First-principles data

According to ωB97X-D3(BJ), gaseous HfF4(PMe3)⁻ (doublet, anion of: tetrafluoro(trimethylphosphine)hafnium) (remark: the ion is at best metastable) has a largest F-Hf-P angle of 161 degrees.